Computed values

Crystal & System & Functional & Remark & Average adsorption energy E_ads per H2O molecule, referenced to the clean slab (negative if favourable) [eV] \\
\hline
T-phase (P42/nmc) Hf0.5Zr0.5O2 (101) film with 5 layers of metal ions and vacuum on both sides & orientation given in the axes of a 3.6 × 3.6 × 5.2 Å cell, Hf planes alternating with Zr planes, 6 H2O per surface, in-plane cell area 45 Å² & r²SCAN+rVV10 & this method missed its lab check; the bare film is only metastable & -1.113 \\